With r2SCAN meta-GGA, we obtain for the (11-3) surface of SrLaFeRuO6 in Pc a surface energy of 1.31 J/m². Calculations on the (221) surface of Ag4(SO4)Se in P213 with r2SCAN meta-GGA (remark: perhaps lowered by a distortion) yield a surface energy of 0.44 J/m². Calculations on the (01-12) surface of HfTiN in P3m1 with r2SCAN meta-GGA yield a surface energy of 2.04 J/m². With r2SCAN meta-GGA, we obtain for the (100) face of DyV2Fe10 in Immm a surface energy of 2.30 J/m². Calculations on the (11-26) face of NbMo4 in R-3m with r2SCAN meta-GGA yield a surface energy of 3.31 J/m². With r2SCAN+rVV10, we obtain for the (110) face of K3AuSn4 in Pmmn (remark: may be polar) a surface energy of 0.33 J/m². Calculations on the (100) face of Mg3ZnO4 in Pm-3m with r2SCAN meta-GGA yield a surface energy of 1.02 J/m². Calculations on the (110) face of Cd3BeTe4 in P-43m with r2SCAN meta-GGA yield a surface energy of 0.28 J/m². With r2SCAN+rVV10, we obtain for the (010) face of Al2Te3 in Cc (remark: perhaps lowered by a distortion) a surface energy of 0.53 J/m². Calculations on the (230) face of Mg3ZnS4 in Pmn21 with r2SCAN meta-GGA yield a surface energy of 0.59 J/m². Calculations on the (01-18) face of Ca2N in R-3m with r2SCAN+rVV10 yield a surface energy of 0.88 J/m². With r2SCAN meta-GGA, we obtain for the (100) face of LiSrIn4 in Cmcm a surface energy of 0.58 J/m². Calculations on the (001) surface of LaV3O9 in P21/m with r2SCAN meta-GGA yield a surface energy of 0.41 J/m². Calculations on the (010) face of Fe13Sn2 in P-1 with r2SCAN meta-GGA yield a surface energy of 1.70 J/m². With GGA-PBEsol, we obtain for the (101) face of Ta2Cr2C3 in C2/m (spin-unpolarized) a surface energy of 2.51 J/m². With r2SCAN meta-GGA, we obtain for the (130) face of YVFe11 in Imm2 a surface energy of 2.27 J/m². With r2SCAN+rVV10, we obtain for the (311) surface of Cu3VSe4 in P-43m (remark: may be polar) a surface energy of 0.77 J/m². With r2SCAN meta-GGA, we obtain for the (10-10) face of Chevrel-phase YMo6S8 a surface energy of 0.74 J/m². With r2SCAN meta-GGA, we obtain for the (100) surface of rock-salt YN in Fm-3m a surface energy of 1.13 J/m². Calculations on the (20-21) surface of DyNiAl in P-62m (no spin) with r2SCAN meta-GGA yield a surface energy of 1.49 J/m². Calculations on the (11-26) face of Mg4HgS5 in R3m with r2SCAN meta-GGA (remark: may be polar) yield a surface energy of 0.76 J/m². Calculations on the (100) face of Ba3Nb4O12 in Im-3m with r2SCAN meta-GGA yield a surface energy of 1.05 J/m². With r2SCAN meta-GGA, we obtain for the (130) face of Ba3Al3Si2 in Cmcm a surface energy of 0.64 J/m². With r2SCAN meta-GGA, we obtain for the (010) surface of Cu2CdGeSeS3 in Cm a surface energy of 0.60 J/m².